When an ordered monolayer of the sulfonic acid C8H18O3S (R-SO3H → RSO3* + H*, R = octyl, H* on a surface anion) on adsorbate-free monoclinic HfO2(001) surface (2.53 molecules per nm², 2 per cell) is calculated with rev-vdW-DF2 (remark: includes a rearrangement of the surface), the number of gauche bonds in the tails is 0 per cell, the mean number of bonds to the surface is 2 per molecule and the mean bond length from the molecule's O to the surface's Hf is 2.20 Å. When an ordered monolayer of the thiol C12H23F3S (R-SH → RS* + ½ H2, R = 12,12,12-trifluorododecyl) on pristine (0001) facet of Ru (4.54 molecules per nm², 2 per cell) is calculated with rev-vdW-DF2, the number of gauche bonds in the tails is 0 per cell, the mean number of bonds to the surface is 3 per molecule and the mean bond length from the molecule's S to the surface's Ru is 2.55 Å. When an ordered monolayer of the phosphonic acid C4H11O3P (R-PO(OH)2 → RPO3H* + H*, R = butyl, H* on a surface anion) on adsorbate-free anatase TiO2(101) (5.17 molecules per nm², 2 per cell) is calculated with rev-vdW-DF2 (remark: protons moved, so the layer isn't quite the equation's product), the number of gauche bonds in the tails is 0 per cell, the mean number of bonds to the surface is 1 per molecule and the mean bond length from the molecule's O to the surface's Ti is 2.06 Å. We ran rev-vdW-DF2 on an ordered monolayer of the amine C12H27N (R-NH2 → RNH2*, R = dodecyl) on bare Mo(110) (3.58 molecules per nm², 1 per cell) and found that its number of gauche bonds in the tails is 0 per cell, its mean number of bonds to the surface is 1 per molecule and its bond length from the molecule's N to the surface's Mo is 2.31 Å. When an ordered monolayer of the alkyne C20H38 (R-C≡CH → RCC* + ½ H2, R = octadecyl) on pristine (111) facet of Au (4.58 molecules per nm², 1 per cell) is calculated with rev-vdW-DF2 (remark: without the herringbone reconstruction), the number of gauche bonds in the tails is 0 per cell, the mean number of bonds to the surface is 3 per molecule and the mean bond length from the molecule's C to the surface's Au is 2.28 Å. When an ordered monolayer of the alkene C14H25F3 (Si-H* + R-CH=CH2 → Si-CH2CH2R*, R = 12,12,12-trifluorododecyl) on Si(111), with one H on each top Si atom (3.91 molecules per nm², 2 per cell) is calculated with rev-vdW-DF2, the number of gauche bonds in the tails is 0 per cell, the mean number of bonds to the surface is 1 per molecule and the mean bond length from the molecule's C to the surface's Si is 1.92 Å. We ran rev-vdW-DF2 on an ordered monolayer of the alcohol C12H26O (R-OH → RO* + H*, R = dodecyl, H* on a surface anion) on adsorbate-free monoclinic ZrO2(-111) surface (2.25 molecules per nm², 1 per cell) and found that its number of gauche bonds in the tails is 0 per cell, its mean number of bonds to the surface is 1 per molecule and its bond length from the molecule's O to the surface's Zr is 2.00 Å. We ran rev-vdW-DF2 on an ordered monolayer of the phosphonic acid C18H39O3P (R-PO(OH)2 → RPO3* + H2, R = octadecyl) on pristine (110) facet of W (3.54 molecules per nm², 1 per cell) and found that its number of gauche bonds in the tails is 0 per cell, its mean number of bonds to the surface is 3 per molecule and its mean bond length from the molecule's O to the surface's W is 2.07 Å. We ran rev-vdW-DF2 on an ordered monolayer of the phosphonic acid C11H25O3P (R-PO(OH)2 → RPO3H* + ½ H2, R = undecyl) on bare (100) surface of TiN (3.2 molecules per nm², 2 per cell) and found that its number of gauche bonds in the tails is 0 per cell, its mean number of bonds to the surface is 2 per molecule and its mean bond length from the molecule's O to the surface's Ti is 2.08 Å. We ran rev-vdW-DF2 on an ordered monolayer of the carboxylic acid C12H22O2 (R-COOH → RCOO* + H*, R = undec-10-enyl, H* on a surface anion) on alpha-phase Al2O3 with a clean exposed (0001) plane (2.56 molecules per nm², 1 per cell) and found that its number of gauche bonds in the tails is 0 per cell, its mean number of bonds to the surface is 2 per molecule and its mean bond length from the molecule's O to the surface's Al is 1.89 Å. When an ordered monolayer of the thiol C8H18S (R-SH → RS* + ½ H2, R = octyl) on pristine (0001) facet of Co (3.81 molecules per nm², 1 per cell) is calculated with rev-vdW-DF2, the number of gauche bonds in the tails is 0 per cell, the mean number of bonds to the surface is 3 per molecule and the mean bond length from the molecule's S to the surface's Co is 2.22 Å. When an ordered monolayer of the alcohol C4H10O (R-OH → RO* + H*, R = butyl, H* on a surface anion) on bare Cu2O(111) (3.23 molecules per nm², 1 per cell) is calculated with rev-vdW-DF2 (remark: a non-stoichiometric surface may be more stable; protons moved, so the layer isn't quite the equation's product; includes a rearrangement of the surface), the number of gauche bonds in the tails is 0 per cell, the mean number of bonds to the surface is 1 per molecule and the bond length from the molecule's O to the surface's Cu is 1.95 Å.